Calculated properties

* cubic ordered Na₀.₇₅Li₀.₂₅Cl (Pm3̄m): DFT (PBEsol) volume 21 Å³ per atom
* monoclinic TeSe (C2): rVV10 shear modulus (Hill average) 14.93 GPa, Young's modulus (Hill average) 37.88 GPa, energy of mixing from Te and Se in the P3121 structure -18.02 meV/atom, Poisson's ratio (Hill average) 0.268, longitudinal speed of sound in a polycrystal 2.918 km/s, transverse speed of sound in a polycrystal 1.642 km/s